* monoclinic La2Fe2Si2C (space group C2/m, no. 12): r2SCAN magnetization M 0.00 μB/atom
* tetragonal Hg2BrCl (space group I4mm, no. 107): r2SCAN+rVV10 magnetization M 0.00 μB/atom
* monoclinic VTcBr2Cl4 (space group C2/m, no. 12): r2SCAN+U+rVV10 magnetization M 0.00 μB/atom
* monoclinic KY(SO4)2 (space group C2, no. 5): r2SCAN magnetization M 0.00 μB/atom